With r²SCAN on r²SCAN+rVV10 geometries, we obtain for the adsorbed product of the step N-SiH(NMe2)2* + H → N-SiH(NMe2)(NMeCH2)* + H2 (earlier: SiH(NMe2)3 binds at N-H and loses NMe2 as HNMe2) on β-Si3N4(0001) surface with 6.0 NH2 and 6.0 NH groups per nm² (surface coverage 0.67 nm⁻²) (remark: the product may have lower forms) a shift of the vacuum level by the adsorbate (relative to the adsorbate-free surface) of 0.30 eV. Calculations on intact adsorbed acetic acid on F-terminated amorphous HfO2 (6.7 F nm⁻²) (surface coverage 0.84 nm⁻²) with r²SCAN on r²SCAN+rVV10 geometries (remark: one small patch, and a learned potential made the glass; the surface is metastable, as it has a lower form; at best metastable, as a reacted form is lower; a bond of the surface opens) yield a shift of the vacuum level by the adsorbate (relative to the adsorbate-free surface) of -0.73 eV.